Calculated properties

TASK predicts that Cd4PbS5 in R3m, rhombohedral (remark: doubtful) has a CBM effective mass of 0.38 m₀.
optB88-vdW gives Cs2H2FBr3 in Fmm2, orthorhombic a CBM effective mass of 0.36 m₀.
r²SCAN+D3(BJ) gives Hf4PtS6Se4 in P3m1, trigonal a CBM effective mass of 0.60 m₀.
HSE06 hybrid DFT gives CaLiP in P6_3/mmc, hexagonal a CBM effective mass of 0.47 m₀.